Calculated properties

Q: What does DFT (LDA) give for a substitutional Au impurity at the In site in Bi2Te3-type indium sesquitelluride (7.14% Au)?
A: The near-Fermi-level density of states (DOS, window half-width ≈ 0.4 eV) is 0.423 states/eV per atom.